We ran rev-vdW-DF2 on IrCl(CO)<sub>3</sub>* → Ir(CO)<sub>3</sub>* + Cl* on H-precovered Al/Ir-terminated IrAl(110) (7.8 H/nm²) (cell cross-section 1.02 nm^2) and found that its d(Ir–Cl) at the transition state for the bond being cleaved is 3.87 Å, its absolute value of the transition-state imaginary frequency, frozen slab is 50 cm⁻¹, its net QTAIM charge on the adsorbate in the transition state is -1.26 e and its ZPE difference between transition state and initial state is -0.01 eV.